Calculated properties

RuNi2 (Immm) by r2SCAN -> modulus of elasticity in shear 106 GPa, tensile modulus 271 GPa
Ag3AsS4 (Pmn21) by r2SCAN+rVV10 -> modulus of elasticity in shear 13 GPa, tensile modulus 37 GPa
pseudobrookite TiGa2O5 by r2SCAN+rVV10 -> modulus of elasticity in shear 74 GPa, tensile modulus 198 GPa
K3NaMo2O8 (C2/c) by r2SCAN+rVV10 -> modulus of elasticity in shear 20 GPa, tensile modulus 49 GPa
Pd4Mg8Ca (I4/mmm) by r2SCAN -> modulus of elasticity in shear 29 GPa, tensile modulus 77 GPa
Mg2InN (P63/mmc) by r2SCAN -> modulus of elasticity in shear 24 GPa, tensile modulus 65 GPa
alpha-SnO (P4/nmm) by r2SCAN+rVV10 -> modulus of elasticity in shear 30 GPa, tensile modulus 74 GPa
Ni7Al (I4/mmm) by PBEsol -> modulus of elasticity in shear 101 GPa, tensile modulus 262 GPa
NbGeH (P-6m2) by r2SCAN -> modulus of elasticity in shear 110 GPa, tensile modulus 271 GPa
BaMgCl4 (I41/a) by r2SCAN+rVV10 -> modulus of elasticity in shear 11.1 GPa, tensile modulus 29.9 GPa
CdClF (P4/nmm) by r2SCAN+D4 -> modulus of elasticity in shear 16 GPa, tensile modulus 42 GPa
GaHg2CuS4 (I-4) by r2SCAN -> modulus of elasticity in shear 24 GPa, tensile modulus 65 GPa
PuNi2Ge2 (P4/nmm) by r2SCAN -> modulus of elasticity in shear 54 GPa, tensile modulus 141 GPa
Co3DySi2 (Imma) by r2SCAN -> modulus of elasticity in shear 119 GPa, tensile modulus 294 GPa
MgGa2SnN4 (Pc) by r2SCAN+rVV10 -> modulus of elasticity in shear 85 GPa, tensile modulus 219 GPa
SmCu2In (Fm-3m) by r2SCAN -> modulus of elasticity in shear 39 GPa, tensile modulus 103 GPa
In2Ba4O7 (P2_1/c) by r2SCAN -> modulus of elasticity in shear 29 GPa, tensile modulus 76 GPa
Ti6Ni7Al16 (Fm-3m) by r2SCAN -> modulus of elasticity in shear 104 GPa, tensile modulus 251 GPa
Y3Ni3Sb4 (I-43d) by r2SCAN+rVV10 -> modulus of elasticity in shear 38 GPa, tensile modulus 99 GPa
YKO2 (R-3m) by r2SCAN -> modulus of elasticity in shear 55 GPa, tensile modulus 137 GPa
Al8Cu4Ca (I4/mmm) by r2SCAN -> modulus of elasticity in shear 75 GPa, tensile modulus 182 GPa
AlAgSiO4 (R3c) by r2SCAN -> modulus of elasticity in shear 27 GPa, tensile modulus 70 GPa
AuPdO2 (C2/m) by r2SCAN -> modulus of elasticity in shear 31 GPa, tensile modulus 86 GPa
Y3Se4 (Cmmm) by r2SCAN -> modulus of elasticity in shear 38 GPa, tensile modulus 94 GPa